Simulation summary

Task: estimate the SCAN+rVV10 result for V2Fe5Pt in C222 (remark: doubtful).
Answer: density of states within about 0.4 eV of the Fermi level 0.792 states/eV per atom, spin polarisation near the Fermi level -58.45 % and largest spin moment on one atom 2.532 μB

Task: estimate the PBEsol result for a strontium atom occupying a molybdenum lattice site (Sr_{Mo}) in tetragonal MoGe2 (1 out of 9).
Answer: density of states within about 0.4 eV of the Fermi level 0.299 states/eV per atom

Task: estimate the r2SCAN result for Hf2Co3Al in P63/mmc.
Answer: density of states within about 0.4 eV of the Fermi level 0.810 states/eV per atom, shear modulus (Hill average) 79.64 GPa, Young's modulus (Hill average) 208.9 GPa, elastic constant C11 345.6 GPa, elastic constant C12 84.82 GPa and elastic constant C13 120.0 GPa

Task: estimate the AM05 result for an aluminum atom occupying an iron lattice site (Al_{Fe}) in MnFe in P-6m2 (1 out of 18).
Answer: density of states within about 0.4 eV of the Fermi level 1.219 states/eV per atom

Q: What does PBEsol give for a neutral Y-on-Sc antisite in YScCu in P4/nmm (24-atom cell)?
A: The density of states within about 0.4 eV of the Fermi level is 1.105 states/eV per atom.

Task: estimate the mBEEF result for Ir substituting for Co (13-fold site) in Fe7Co5Pd2 in P4/mmm (20% Ir).
Answer: density of states within about 0.4 eV of the Fermi level 0.608 states/eV per atom, spin polarisation near the Fermi level -40.72 %, net spin moment of the cell 29.3 μB and largest spin moment on one atom 3.195 μB

Q: What does r2SCAN give for Ta4VCrFe2 in P4/mmm?
A: The density of states within about 0.4 eV of the Fermi level is 0.782 states/eV per atom, the spin polarisation near the Fermi level is -0.25 % and the largest spin moment on one atom is 1.444 μB.

Task: estimate the r2SCAN result for MgZrZnSn in P-1.
Answer: density of states within about 0.4 eV of the Fermi level 0.345 states/eV per atom, shear modulus (Hill average) 56.82 GPa, Young's modulus (Hill average) 139.8 GPa, Poisson's ratio (Hill average) 0.230, longitudinal speed of sound in a polycrystal 5.048 km/s and transverse speed of sound in a polycrystal 2.988 km/s

Task: estimate the PBEsol result for a neutral magnesium vacancy (V_{Mg}) (13-fold site) in Mg4Ag2Cu in R-3m (28-site supercell).
Answer: density of states within about 0.4 eV of the Fermi level 0.337 states/eV per atom

Task: estimate the PBEsol result for a neutral nitrogen vacancy (V_{N}) (next to 4 Ga) in Ga3BN2P2 in P3m1 (32-site supercell).
Answer: density of states within about 0.4 eV of the Fermi level 0.130 states/eV per atom

Task: estimate the r²SCAN+SOC result for As substituting for Ge (5-fold site) in La2ScRh4Ge3 in C222 (1 in 9).
Answer: density of states within about 0.4 eV of the Fermi level 0.578 states/eV per atom

Task: estimate the PBEsol result for V2PdNi in Cmmm.
Answer: density of states within about 0.4 eV of the Fermi level 0.955 states/eV per atom, shear modulus (Hill average) 99.56 GPa, Young's modulus (Hill average) 260.3 GPa, Poisson's ratio (Hill average) 0.307, longitudinal speed of sound in a polycrystal 6.359 km/s and transverse speed of sound in a polycrystal 3.355 km/s